Calculated properties

| crystal | space group | system | method | remark | result |
|---|---|---|---|---|---|
| TiAu4 | I4/m, #87 | uniaxial [100] strain of +1.5% | DFT-PBEsol | - | lowest optical phonon frequency at Γ (imaginary shown as negative) 70.76 1/cm |
| LaYBi2 | R-3m, #166 | (10-10)-plane biaxial strain: +1%, cell clamped out of plane | MACE-MPA-0 (machine-learned potential) | - | lowest optical phonon frequency at Γ (imaginary shown as negative) 76.12 1/cm |
| NaBrCl2 | R-3m | - | vdW-DF-cx | - | lowest optical phonon frequency at Γ (imaginary shown as negative) 73.43 1/cm |
| Ga4BAs3Sb2 | Cm, #8 | - | DFT-r2SCAN | - | lowest optical phonon frequency at Γ (imaginary shown as negative) 60.61 1/cm |
| YSc2AlN4 | R3m, #160 | - | MACE-MPA-0+D3(BJ) (machine-learned potential) | - | lowest optical phonon frequency at Γ (imaginary shown as negative) 126.3 1/cm |
| Be2C3 | Pnnm, #58 | uniaxial [010] strain of +3.6% | DFT-PBEsol | - | lowest optical phonon frequency at Γ (imaginary shown as negative) 245.8 1/cm; average high-frequency dielectric constant 7.609; direction-averaged n(0) 2.758 |
| VTiCN | R3m, #160 | P = 7.5 GPa | DFT-r2SCAN | - | lowest optical phonon frequency at Γ (imaginary shown as negative) 200.1 1/cm |
| Au4PdSn3 | Pmm2 | - | DFT-r2SCAN | - | lowest optical phonon frequency at Γ (imaginary shown as negative) 27.53 1/cm |
| triiron aluminide | Fm-3m, #225 | - | DFT-HSE06 | doubtful: the run may have ended in a false, metastable or unconverged electronic or spin state | lowest optical phonon frequency at Γ (imaginary shown as negative) 175.2 1/cm |
| ZnCd2Se3 | P3m1, #156 | uniaxial [0001] strain of -3% | PET-OMAD-S (machine-learned potential) | - | lowest optical phonon frequency at Γ (imaginary shown as negative) 21.50 1/cm |
| Ba2MgS2I2 | I4/mmm, #139 | - | BLYP+D3(BJ) | - | lowest optical phonon frequency at Γ (imaginary shown as negative) 54.49 1/cm |
| BaSrPt | I4mm, #107 | - | DFT-HSE06 | - | lowest optical phonon frequency at Γ (imaginary shown as negative) 38.99 1/cm |
| Ba2Cu3AgO4 | C2/m, #12 | +2% axial strain along [010] at fixed cross-section | DFT-r2SCAN | - | lowest optical phonon frequency at Γ (imaginary shown as negative) 30.95 1/cm; average high-frequency dielectric constant 5.439; direction-averaged n(0) 2.332 |
| tantalum monophosphide | I41md, #109 | -0.8% biaxial strain parallel to (001) | DFT-PBEsol | - | lowest optical phonon frequency at Γ (imaginary shown as negative) 144.7 1/cm |
| AgHfPO5 | C2/c, #15 | - | MACE-MPA-0+D3(BJ) (machine-learned potential) | - | lowest optical phonon frequency at Γ (imaginary shown as negative) 31.44 1/cm |
| Cd7Se6Te | R3m, #160 | - | DFT-r2SCAN | - | lowest optical phonon frequency at Γ (imaginary shown as negative) 17.82 1/cm |